First-principles data

NaBiTi2O6 in Pm | DFT (PBEsol) | magnetic moment 0.00 μ_B/atom
Rh2O3(II)-type Ga2O3 | DFT (r2SCAN) | magnetic moment 0.00 μ_B/atom
Cs2Pt3Pb2 in R-3m | DFT (r2SCAN) | magnetic moment 0.00 μ_B/atom
CrTlGeS4 in P2/m | DFT (r2SCAN) | magnetic moment 0.00 μ_B/atom
Be2AgTlTe4 in I-4 | DFT (r2SCAN) | magnetic moment 0.00 μ_B/atom
SbN2F7 in Cm | r2SCAN+D4 | magnetic moment 0.00 μ_B/atom
Ti4Sr3BaO12 in Cm | DFT (r2SCAN) | magnetic moment 0.00 μ_B/atom
Cd4AsSe2Cl in Pm | r2SCAN+rVV10 | magnetic moment 0.00 μ_B/atom